Computed values

According to DFT-r2SCAN, an O atom (bonded to 1 In and 3 Zn; 2.65 Å from the defect) at interstitial H (charge -1; as a hydroxyl; nearest metals Zn at 2.4 Å, Ga at 2.4 Å, Zn at 2.5 Å, In at 2.7 Å and In at 2.8 Å) in InGaZnO4 in the amorphous phase (remark: such values missed their lab check; a learned potential made the glass; metals trap two of the electrons, and in HSE06 such forms are almost never as stable as charge +1) has a quadrupole coupling C_Q of ¹⁷O of 2.01 MHz and a field-gradient asymmetry η of 0.71.